At the optB86b-vdW level, cubic Sc5AgS8 [F-43m] (remark: doubtful: it includes the strain energy of another functional's geometry) shows a ΔEf of -1.86 eV per atom.
According to PET-OMAD-S (machine-learned potential), monoclinic Ba9Te2Se [C2/m] has an atomic volume of 53.8 Å³/atom.
According to vdW-DF2, tetragonal Sc4Ga2N [I4/mmm] has an atomic volume of 19.7 Å³/atom.
At the HSE level, Bi2O2Se [I4/mmm] (+1.5% uniaxial strain along [001]) shows a computed minimum direct band gap of 2.279 eV.
At the HLE17 level, orthorhombic BaCa2ZnO4 [Cmmm] shows a computed electronic band gap of 3.22 eV.
According to r²SCAN, rhombohedral InBiS2 [R-3m] has a calculated density of 6.139 g/cm³, an average nearest-neighbor distance of 2.919 angstrom, an a of 4.118 angstrom, a c-axis length of 21.44 angstrom and an average nearest-neighbor distance around In (CN = 6) of 3.095 angstrom.
At the r²SCAN level, hexagonal Ti6RuAlC4 [P-6m2] (remark: doubtful) shows an intrinsic resistivity at 300 K of 31.4 μΩ·cm.
According to AM05, hexagonal KCaCO3F [P-6m2] has a computed electronic band gap of 4.51 eV.
According to rSCAN, TaAuZn2 [Fm-3m] has a ΔEf of 0.17 eV per atom.
According to PET-MAD-S 1.6 (machine-learned potential), rhombohedral In7AsSb6 [R3m] has a single-crystal elastic constant C44 of 18.95 GPa, a Poisson's ratio (Voigt–Reuss–Hill average) of 0.295, an empirically predicted hardness HV of 3.239 GPa, a longitudinal sound velocity vl (polycrystalline) of 3.627 km/s, a transverse elastic wave velocity in the polycrystal of 1.954 km/s and a Debye temperature from elastic constants of 200.5 K.
According to optB88-vdW, tetragonal VMoPd [P4/nmm] (remark: doubtful: it includes the strain energy of another functional's geometry) has a ΔEf of -0.14 eV per atom.
At the optB88-vdW level, monoclinic Rb2Li2GeO4 [C2/m] shows an atomic volume of 13.0 Å³/atom.
According to WC, zinc-blende GaN [F-43m] has a computed minimum direct band gap of 1.659 eV. Experiment gives GaN (F-43m) a band gap of 3.27 eV (zincblende, direct).
At the mBEEF level, tetragonal CaLaRu2Sn2 [P4mm] (biaxial ε∥ = +1.5%, (001) plane) shows a density of states within about 0.2 eV of the Fermi energy of 0.553 states/eV per atom, an E(ε) − E(0) of 5.149 meV atom⁻¹ and an average in-plane stress (σxx + σyy)/2 (tensile > 0) of 2.511 GPa.
At the r²SCAN level, BeGeN2 [I-42d] (remark: without LO-TO splitting) shows a top zone-centre optical mode of 782 1/cm.
According to HSE, tetragonal Ga2GeSe [I-42d] (at a pressure of 2 GPa) has an atomic volume of 23.3 Å³/atom.